First-principles data

When YTeF (R-3m) is calculated with HSE, the unit-cell parameter a is 4.148 angstrom, the length of lattice vector c is 29.50 angstrom, the density is 5.338 g/cm^3 and the average nearest-neighbour interatomic distance is 2.708 angstrom.